Ba2CuTeS5 in Cmc21, #36 by r²SCAN+rVV10 → electron density of states mass 2.0 m_e, effective density of conduction states at 300 K 7e+19 per cm³, distance to the next conduction band of its spin 0.13 eV, hole mass 0.85 m_e, hole density of states mass 2.2 m_e, effective density of valence states at 300 K 8.1e+19 per cm³
La4PdAl in P21/m by r2SCAN → width of hyperbolic range 0.00 eV, mean interband ε2 from 800 to 2500 nm 45